{"formula": "short-circuited capacitor of tetragonal P4mm PbZr₀.₅Ti₀.₅O₃(001) with TiC(001) electrodes", "case": "17 cation planes thick, ending in PbO, ordered alloy, rock-salt TiC strained to fit the film, abrupt single-domain model, at the interface that the polarization points away from", "xc": "r2SCAN+rVV10", "remark": "not checked against measurements; the electrode is strained by up to 7.7%", "number of contacts per unit area between film O and electrode Ti atoms [per nm²]": 6.3, "minimum distance between O in the film and Ti in the electrode [Å]": 1.81, "avg. contact length, film O to electrode Ti [Å]": 1.83, "number of contacts per unit area between film Pb and electrode Ti atoms [per nm²]": 31.4, "minimum distance between Pb in the film and Ti in the electrode [Å]": 3.20, "avg. contact length, film Pb to electrode Ti [Å]": 3.53}
{"formula": "(001)-oriented polar orthorhombic ZrO₂ (space group Pca2_1) between short-circuited titanium-terminated TiB₂(0001) electrodes", "case": "8 cation planes thick, AlB2-type TiB2 strained to fit the film, abrupt single-domain model, polarization counted from cubic fluorite, at the interface that the polarization points away from", "xc": "r2SCAN+rVV10", "remark": "not checked against measurements; the film became distorted at an interface", "number of contacts per unit area between film O and electrode Ti atoms [per nm²]": 22.5, "minimum distance between O in the film and Ti in the electrode [Å]": 2.06, "avg. contact length, film O to electrode Ti [Å]": 2.16, "number of contacts per unit area between film Zr and electrode Ti atoms [per nm²]": 23.8, "minimum distance between Zr in the film and Ti in the electrode [Å]": 3.01, "avg. contact length, film Zr to electrode Ti [Å]": 3.42}